O vacancy near the interface of SiO₂ on polar GaN surfaces, 1.1 Å into the amorphous SiO2 from interface 2, the N face, (000-1), of GaN against SiO2, total charge 0, reaction: Si-Si + H2 → Si-H + H-Si | r²SCAN (remark: one path at one site in one model; not checked against measurements) | EIS relative to neutral site + H₂(g): -0.02 eV | transition-state energy, ETS, with the bare neutral site and H₂ in the gas phase as the energy zero: 2.44 eV | energy change from the isolated neutral site and gaseous H₂ to the final state: 0.64 eV
reaction Ni(CH2CHCH2)(Cp)* → Ni(Cp)* + CH2CHCH2* on Ni/Si-terminated NiSi(111) precovered with 2.6 N(CH3)2 per nm², surface cell area 1.16 nm² | r²SCAN+rVV10//rev-vdW-DF2 (remark: the same calculation in rev-vdW-DF2 missed its lab check on clean surfaces' barriers; the layer rearranges into a higher form than its reference, and a lower one may exist; the barrier may be too high, as the path starts above the reactants' lowest state) | activation energy (Ea) relative to the adsorbed reactant state: 1.02 eV
MFM capacitor at 0 V (ferroelectric: Pca21 Hf₀.₅Zr₀.₅O₂ (111), both electrodes: Rh (111)), 6 cation planes thick, ordered alloy, fcc Rh strained to fit the film, abrupt single-domain model, polarization counted from cubic fluorite, with 1/2 O removed for each outermost cation at its top interface, polarized toward the top interface | TASK on r²SCAN+rVV10 geometries (remark: the same calculation in HSE06 missed its lab check) | φBn at the interface where P points from the electrode into the film: 2.38 eV | electron Schottky barrier height with polarization pointing toward the interface: 2.24 eV | p-type SBH (polarization away from the interface): 2.94 eV | Schottky barrier for holes ΦBp (P toward the contact): 3.09 eV
α-quartz SiO₂(101̄0) with a vicinal silanol density of 7.6 nm⁻², band of the O-H stretch of hydrogen-bonded OH bonded to Si (the higher in wavenumber of 2 such; one mode per cell) at the reacting site after the step O-H* + HfCl4 → O-HfCl3* + HCl, cell area 1.3 nm² | GGA-PBEsol (remark: not checked against measurements; the product may have lower forms) | IIR per cell (E ⊥ surface): 16 km/mol
zircon (ZrSiO₄), pair made of substitutional La on the Zr site and a vacant O site, charge 0, spin 1/2, about Cs symmetry, nucleus: O with 1 Si at 1.63 Å and 2 Zr at 2.13 to 2.34 Å, 3.3 Å from the atom with the most spin, mean of 2 alike | HSE (remark: this charge is never the stable one) | isotropic ¹⁷O hyperfine constant A_iso: -4.09 MHz | anisotropic ¹⁷O hyperfine coupling constant b (A∥ = a + 2b): -1.75 MHz | Voronoi spin population of the atom: 0.021 electrons | s-orbital spin population in the atom's PAW sphere: 0.001 electrons | local p-channel spin population (PAW-sphere projection): 0.007 electrons
beta-trisilicon tetranitride [P6₃/m, #176], substitutional Sc on the Si site, charge 0, spin 1/2, about Cs symmetry, nucleus: N with 3 Si at 1.71 to 1.74 Å, 2.74 Å from the atom with the most spin, mean of 2 alike | HSE | ¹⁴N isotropic hyperfine coupling constant: 0.33 MHz | nitrogen-14 anisotropic hyperfine parameter (A∥ − a)/2: 1.43 MHz | ¹⁴N NQCC: -2.27 MHz | ηQ: 0.15 | Voronoi spin population of the atom: 0.021 electrons | local p-channel spin population (PAW-sphere projection): 0.016 electrons
hydroxylated monoclinic HfO₂(1̄11) with 2.3 terminal and 2.3 bridging OH/nm², reaction O-H* + NiCp2 → O-Ni(C5H5)* + CpH (first ligand exchange), 1.31 nm² surface cell | HSE06-D3(BJ)//r²SCAN+rVV10 (remark: r2SCAN+rVV10 missed its lab check on barriers; a higher saddle may lie on the way; a spin crossing wasn't calculated; the saddle may be that of another motion) | activation barrier from an intermediate: 1.39 eV | energy of the transition state above the separated reactants: 0.11 eV | activation energy of the reverse reaction starting from an intermediate: 1.31 eV | energetic span δE, max(Ej − Ei) with state j after state i, desorption included: 1.45 eV
Pd solute atom at the [11̄0]-axis Σ11 symmetric tilt CSL boundary on the (113) plane of fcc Rh, most compressed Rh substitutional site, solute coverage 1/0.84 nm⁻² | r²SCAN (remark: this method missed its lab check) | E_seg vs. substitutional solute in bulk Rh (E_seg < 0: segregation favored): 0.00 eV
amorphous In-Ga-Zn oxide (In:Ga:Zn = 1:4:1), O atom (bonded to 1 Ga and 2 Zn; 3.69 Å from the defect) at an O vacancy holding two H (charge +2; as one H on metal and a hydroxyl; the missing O was bonded to 3 Ga and 1 Zn; nearest metals Ga at 1.8 Å, Ga at 2.0 Å, Ga at 2.4 Å, Zn at 2.7 Å and Ga at 3.5 Å) | r²SCAN (remark: such values missed their lab check; a learned potential made the glass) | ¹⁷O quadrupolar coupling constant C_Q: 5.41 MHz | asymmetry parameter η of the electric field gradient tensor: 0.57
the gas-phase ion-pair formation e⁻ + Zr(NMe2) → Zr⁻ + NMe2⁺ (rearranged) + e⁻ | ωB97M-V//ωB97X-D3(BJ) (remark: not checked against measurements; a ground state's spin is unsure; an atom's spin-orbit lowering may be too small) | 0 K thermochemical threshold energy: 8.89 eV
gas-phase protolysis Pt(CH3O)(MeCp)(CH3)2 + CH3OH → Pt(CH3O)2(MeCp)(CH3) + CH4 | transition-state theory with Eckart tunneling on r²SCAN-D4//ωB97X-D3(BJ) (remark: the same calculation in ωB97M-V missed its lab check on rates; part of the path wasn't followed, so the barrier may be higher) | log10 of the bimolecular rate constant in cm³/(molecule·s) at 100 °C (high-pressure limit): -32.6 | log10 of the bimolecular rate constant in cm³/(molecule·s) at 200 °C (high-pressure limit): -28.8 | log10 of the bimolecular rate constant in cm³/(molecule·s) at 300 °C (high-pressure limit): -26.3 | log10 of the bimolecular rate constant in cm³/(molecule·s) at 400 °C (high-pressure limit): -24.5
the reaction (CH3)3CNH2* → CH3C(CH2)(CH3)NH2* + H* on Ir(111) precovered with 2.5 Me-amd per nm², 1.61 nm² cell, Me-amd: N,N'-dimethylacetamidinate | rev-vdW-DF2 (remark: this method missed its lab check on clean surfaces' barriers; any barrier to entering the layer is left out) | energy of the activated complex relative to the reactant in the gas phase: -0.23 eV
amorphous mixed oxide of indium, gallium and zinc in the atomic proportions 2:3:1, O atom (bonded to 3 Ga; 3.24 Å from the defect) at an O vacancy (charge +2; the missing O was bonded to 2 In, 1 Ga and 1 Zn; nearest metals In at 2.0 Å, Zn at 2.0 Å, In at 2.4 Å, Ga at 2.6 Å and Ga at 3.6 Å) | HSE06 on r²SCAN geometries (remark: such values missed their lab check; a learned potential made the glass) | ¹⁷O quadrupolar coupling constant C_Q: 5.74 MHz
the gas-phase dissociation CoCp(C2Me2)(CO) → CoCp(C2Me2) + CO, C2Me2: 2-butyne | r²SCAN-D4//ωB97X-D3(BJ) (remark: not checked against measurements; the double hybrid and the other functionals disagree; a ground state's spin is unsure) | energy required to break the bond at T = 0 K: 1.44 eV
InGaZnO4 (R3m) with V on 11.1% of the Zn sites (1.4×10²¹ cm⁻³), crystal with Ga and Zn in separate layers, periodic array of neutral dopants, at the undoped r2SCAN lattice, no spin-orbit coupling | HSE06 on r²SCAN geometries (remark: not checked against measurements; unreliable, as the coarse k-mesh may polarize the carriers falsely) | magnetic moment per impurity atom: 2 μ_B | local magnetization on V: 1.86 μ_B | spin magnetic moment on the atoms coordinating V: -0.01 μ_B
cubic calcium difluoride, pair made of substitutional Na on the Ca site and a vacant F site, lowest-energy configuration for each charge state | DD-r²SCAN (remark: the supercell may bias an open shell's anisotropy; not checked against measurements) | minimum dE_f/dε over defect orientations for biaxial tensile strain in the (001) plane, q = +1, EF at the VBM: -51 meV/% | (dE_f/dε_∥)_max over orientations, (001) biaxial strain, tension positive, q = +1, EF = E_VBM: 16 meV/% | minimum ∂E_form/∂ε over orientations, uniaxial tension along [110] with lateral relaxation, charge state +1, Fermi level at Ev: -16 meV/% | max. dE_f/dε over orientations (uniaxial stress ∥ [110], tensile ε > 0, q = +1, EF = E_VBM): 12 meV/%
aq. H₂O₂ oxidation of InCl₂(H₂O)-PH₂ (In-P bond, InP cluster model), multistep oxidation in 1 M etchant with 3 extra explicit solvent waters | ωB97M-V/C-PCM//B3LYP-D4 (remark: this method missed its lab check; includes the metal's uptake of water; the metal may hold too few waters) | ΔG‡ of TS2 (In–O bond making with H transfer, 25 °C) measured from the separated reactants: 60.8 kJ mol⁻¹
hexagonal rhenium (Re) [P6₃/mmc, #194], freestanding 0.74-nm-diameter nanowire oriented along the [21̄1̄0] direction, 8 atoms per period | PBEsol on rescaled r²SCAN geometries (remark: partly reconstructed from the ideal cut) | electronic density of states at the Fermi energy, N(EF): 1.35 states/(eV atom)
amorphous gallium zinc oxide with an atomic Ga:Zn ratio of 1:1, Ga atom (bonded to 3 O and 2 H; to 4 O without the defect; 1.87 Å from the defect) at an O vacancy holding two H (charge 0; as two H on metals; the missing O was bonded to 2 Ga and 1 Zn; nearest metals Ga at 1.8 Å, Ga at 1.9 Å, Zn at 2.4 Å, Zn at 2.6 Å and Ga at 3.4 Å) | r²SCAN (remark: such values missed their lab check; a learned potential made the glass; includes a lasting rearrangement of the glass) | C_Q(⁷¹Ga): 34.6 MHz | asymmetry parameter η of the electric field gradient tensor: 0.60
hydrolytic cleavage of the Si-O bond in aqueous Si(CH₃)(OH)₂-OSiH₃ (a cluster representing a low-k OSG dielectric), no additional explicit waters, 1 M etchant, associative pathway | ωB97M-V/SMD//B3LYP-D4 (remark: this method missed its lab check; the change with temperature is unreliable) | ΔG‡(80 °C, largest rise from reactants or any earlier minimum): 156.4 kJ mol⁻¹ | per-bond log10 TST rate (rate in s⁻¹) in water alone at T = 80 °C: -10.3 | ΔG‡(160 °C, largest rise from reactants or any earlier minimum): 164.7 kJ mol⁻¹ | per-bond log10 TST rate (rate in s⁻¹) in water alone at T = 160 °C: -6.9
the reaction TaBr5* → TaBr4* + Br* on Si-terminated TaSi2(10-12) precovered with 6.5 CH3 per nm², 1.53 nm² cell | rev-vdW-DF2 (remark: this method missed its lab check on clean surfaces' barriers; the saddle has no imaginary mode on a rigid slab; the surface itself rearranges; the layer rearranges into a higher form than its reference, and a lower one may exist; getting through the layer probably has a higher barrier; it binds differently on the clean surface) | TS energy shift, covered minus clean surface, gas-referenced: 1.67 eV
clean (111) surface of germanium in its 2×2 adatom reconstruction, neutral Bi atom on Ge's site, 1.66 nm² surface cell | r²SCAN+rVV10 (remark: this method missed its lab check) | adatom-site segregation energy from layer 6, negative if favorable: -1.64 eV | layer-6-to-top-layer segregation energy at an adatom-bearing site, negative if favourable: -1.23 eV | E_seg (layer 6 → layer 1, threefold site), negative if favorable: -1.49 eV | E_seg(6→2), negative = favourable: -0.78 eV | ΔE_seg from layer 6 to layer 3, negative when the atom prefers layer 3: -0.42 eV
glassy In₂O₃, O atom (bonded to 3 In; 2.05 Å from the defect) at interstitial H (charge -1; as a hydroxyl; nearest metals In at 2.5 Å, In at 2.6 Å, In at 2.7 Å, In at 2.9 Å and In at 3.0 Å) | r²SCAN (remark: such values missed their lab check; a learned potential made the glass; it may ionize in a larger cell; metals trap two of the electrons, and in HSE06 such forms are almost never as stable as charge +1) | ¹⁷O quadrupolar coupling constant C_Q: 3.38 MHz | asymmetry parameter η of the electric field gradient tensor: 0.25
amorphous gallium zinc oxide with an atomic Ga:Zn ratio of 2:1, Zn atom (bonded to 4 O; 2.09 Å from the defect) at an O vacancy with one H 3.5 Å away (charge -1; as H on metal; the missing O was bonded to 2 Ga and 1 Zn; the metals nearest to the vacant site are Ga at 1.3 Å, Ga at 1.8 Å, Zn at 2.1 Å, Ga at 3.2 Å and Ga at 3.5 Å) | HSE06 on r²SCAN geometries (remark: such values missed their lab check; a learned potential made the glass; metals trap two of the electrons) | QCC C_Q for Zn-67: -18.7 MHz
Si(111) with every top Si atom bearing a single F, etch step (*Si)2SiF2 + Br(g) → (*Si)SiBrF2 + *Si• (Br• breaking the Si-Si back bond; once the site has reacted with 1 F2), 1.15 nm² surface cell | r²SCAN+rVV10 (remark: not checked against measurements; an adsorbed atom starts beneath the surface; without the halogen atom's spin-orbit coupling) | adsorption energy E_ads prior to reaction, with negative values for exothermic adsorption: -0.17 eV
amorphous mixed oxide of indium, gallium and zinc in the atomic proportions 4:1:1, nearest metal to an H on metal at an O vacancy holding one H (charge +1) | HSE06 on r²SCAN geometries (remark: such values missed their lab check, which had only other elements; a learned potential made the glass; some sites include a lasting rearrangement of the glass) | mean absolute ¹¹⁵In NQCC (C_Q) for 14 sites occupied by In: 235 MHz | min. absolute ¹¹⁵In QCC (C_Q, 14 In sites): 70 MHz | unsigned quadrupolar coupling C_Q of the ¹¹⁵In nucleus, greatest value among 14 sites where the species is In: 404 MHz | 1σ spread in the magnitude of C_Q(¹¹⁵In) across 14 In sites: 100 MHz | mean abs(C_Q) of ¹¹⁵In over 6 sites coordinated by 4 O and 1 H: 302 MHz | mean abs(C_Q) of ¹¹⁵In over 8 sites coordinated by 5 O and 1 H: 184 MHz
O_1 on Nb(110) | RPBE (remark: the same calculation in r2SCAN+rVV10 missed its lab check on barriers) | lowest-barrier direction's hop activation energy: 0.469 eV
reaction CH2C* → CH2* + C* on Al-terminated D023-ZrAl3(110) | harmonic transition-state theory on r²SCAN+rVV10//rev-vdW-DF2 (remark: the same calculation in rev-vdW-DF2 missed its lab check on barriers) | decadic logarithm of the forward rate coefficient in s⁻¹ at 200 °C: -3.8 | decadic logarithm of the forward rate coefficient in s⁻¹ at 300 °C: -0.8 | decadic logarithm of the forward rate coefficient in s⁻¹ at 400 °C: 1.3 | lg(k_rev/s⁻¹) at 300 °C, site-normalised, unit coverages: -0.9
planar-constrained hexagonal h-AlN with 8.33% of the cations replaced by Zn and 8.33% by Hf, -1% biaxial strain relative to the wurtzite phase's (0001) plane, one Al₄₀Zn₄Hf₄N₄₈ SQS cell | GGA-PBEsol (remark: not checked against measurements) | film energy relative to the wurtzite-type film: 393.4 meV per formula unit
Re_1 on Ta(110) | r²SCAN+rVV10 (remark: this method missed its lab check on barriers) | lowest-barrier direction's hop activation energy: 0.888 eV
the reaction Pt(Cp)* + O* → Pt* + cyclo[CH(O)CHCHCHCH]* on Pt(111) | optB88-vdW//rev-vdW-DF2 (remark: the same calculation in rev-vdW-DF2 missed its lab check; the saddle is only one stage's, and another may be higher; a much lower path may exist; DFT didn't follow the whole path) | transition-state energy relative to the separately adsorbed reactants: 1.40 eV
F-precovered (15.4 atoms/nm²), Si-terminated C54-TiSi₂(111) with adsorbed SiH₂Cl₂, surface cell area 1.36 nm² | optB88-vdW//rev-vdW-DF2 (remark: the same calculation in rev-vdW-DF2 missed its lab check on clean surfaces; the surface itself rearranges; the layer rearranges into a lower form than its reference; an adsorbed state may be short-lived; may include a further rebuilding of the surface; it binds differently on the clean surface) | change in adsorption energy relative to the clean surface (positive = weaker binding): -0.08 eV